At the DFT-PBE level, MnGe<sub>3</sub>SSe<sub>3</sub> (R3m) shows a ρ of 5.258 g/cc, an average distance from each atom to its closest neighbor of 2.742 Å, a unit-cell edge length a of 3.927 Å, a unit-cell edge length c of 38.44 Å and a mean bond length between the Mn site and its 6 nearest neighbours of 2.717 Å.

According to MACE-MPA-0 (machine-learned potential), TiWNa2S4 (P3m1) (at 1 GPa) has an average volume per atom of 18.9 Å^3/atom.